DFT results

crystal & space group & case & functional & remark & barrier to splitting gaseous H2 in r2SCAN [eV] & transition-state energy for splitting H2 in r2SCAN [eV] \\
\hline
Mg2Ag3 & I4/mmm, no. 139 & (110) surface plane & r2SCAN meta-GGA & on (110), next to Ag and Mg & 0.759 & 0.76 \\